DFT (r2SCAN) gives RhErSi (Pnma) an average Bader volume of Er of 14.9 Å^3, an average Bader volume of Rh of 20.7 Å^3 and an average Bader volume of Si of 16.8 Å^3.
r2SCAN+rVV10 predicts that UCe2Se4 (I-42d) has an average Bader volume of Ce of 20.8 Å^3, an average Bader volume of U of 22.3 Å^3 and an average Bader volume of Se of 28.4 Å^3.
DFT (r2SCAN) predicts that Zr8O3N2 (C2/m) has an average Bader volume of Zr of 17.2 Å^3, an average Bader volume of O of 11.0 Å^3 and an average Bader volume of N of 11.4 Å^3.
DFT (r2SCAN) predicts that SnTi3O8 (Immm) has an average Bader volume of Ti of 6.9 Å^3, an average Bader volume of Sn of 9.6 Å^3 and an average Bader volume of O of 12.5 Å^3.
r2SCAN+U gives Sn2CuBa2F14 (C2/c) an average Bader volume of Ba of 24.1 Å^3, an average Bader volume of Cu of 9.5 Å^3, an average Bader volume of Sn of 9.4 Å^3 and an average Bader volume of F of 14.9 Å^3.
DFT (r2SCAN) predicts that Al2Pt4PdY (I4/mmm) has an average Bader volume of Y of 12.9 Å^3, an average Bader volume of Pd of 17.9 Å^3, an average Bader volume of Pt of 21.6 Å^3 and an average Bader volume of Al of 4.4 Å^3.
r2SCAN+rVV10 gives Ge3TeSe2 (P3m1) an average Bader volume of Ge of 19.5 Å^3, an average Bader volume of Te of 31.9 Å^3 and an average Bader volume of Se of 27.4 Å^3.
DFT (r2SCAN) predicts that NiZr3Sc3Te2 (P-62m) has an average Bader volume of Sc of 13.3 Å^3, an average Bader volume of Zr of 20.8 Å^3, an average Bader volume of Ni of 24.1 Å^3 and an average Bader volume of Te of 34.1 Å^3.
DFT (r2SCAN) predicts that In2Au5Sb2 (P-1) has an average Bader volume of Au of 24.3 Å^3, an average Bader volume of In of 19.2 Å^3 and an average Bader volume of Sb of 22.8 Å^3.
r2SCAN+rVV10 predicts that Sr3BiP (P21/c) has an average Bader volume of Sr of 22.7 Å^3, an average Bader volume of Bi of 60.4 Å^3 and an average Bader volume of P of 45.6 Å^3.
DFT (r2SCAN) gives Zr6C4As (Cmcm) an average Bader volume of Zr of 13.4 Å^3, an average Bader volume of C of 15.1 Å^3 and an average Bader volume of As of 25.5 Å^3.
DFT (r2SCAN) gives BaLaPt2 (R-3m) an average Bader volume of Ba of 26.7 Å^3, an average Bader volume of La of 21.8 Å^3 and an average Bader volume of Pt of 35.0 Å^3.
r2SCAN+rVV10 predicts that Bi2Pd4Ba3As2 (P-3m1) has an average Bader volume of Ba of 27.5 Å^3, an average Bader volume of Pd of 24.2 Å^3, an average Bader volume of Bi of 32.2 Å^3 and an average Bader volume of As of 27.7 Å^3.
r2SCAN+rVV10 gives PbAc2At2 (R-3m) an average Bader volume of Ac of 29.8 Å^3, an average Bader volume of Pb of 51.3 Å^3 and an average Bader volume of At of 58.7 Å^3.
DFT (r2SCAN) predicts that Zn4NbHf3 (P4/mmm) has an average Bader volume of Hf of 16.4 Å^3, an average Bader volume of Nb of 17.3 Å^3 and an average Bader volume of Zn of 17.9 Å^3.
DFT (r2SCAN) predicts that Be2LiKF6 (C2/c) has an average Bader volume of K of 17.2 Å^3, an average Bader volume of Li of 3.2 Å^3, an average Bader volume of Be of 1.3 Å^3 and an average Bader volume of F of 14.6 Å^3.